First-principles data

Task: estimate the r²SCAN+rVV10 result for a single Hf adatom on bare NiSi(010), in the setting Pnma, whose b is the shortest axis (remark: a lower site may have been missed; the adatom is metastable, as it's lower once it enters or rearranges the surface; the thin slab distorts; the surface is metastable, as it has a lower form).
Answer: d<sub>min</sub>(adatom–Si) at the lowest-energy adsorption site 2.59 Å, z<sub>ad</sub> − z<sub>top</sub>(clean) at the lowest-energy site 0.92 Å, net atomic charge from Bader analysis at the most stable site 1.46 e and absolute Hirshfeld spin moment of the adatom at its most stable site 0.00 μ_B